formula	symmetry	theory	excess enthalpy over a mechanical mixture of Cm GeSi9 and Cm SnSi9 [meV atom⁻¹]
SnGeSi18	#8	PBEsol	0.957